First-principles data

Formula	Case	Functional	Remark	Lowest-formation-energy charge state across the whole amorphous InGa₃Zn₂O₈ band gap [e]
regular O atom (as a self-trapping site) near the interface of amorphous Al2O3 on amorphous InGa3Zn2O8	d = 1.9 Å from interface 2 into a-Al₂O₃, local coordination 2 × Al	r2SCAN	one site in one model; shallow levels aren't counted	0.00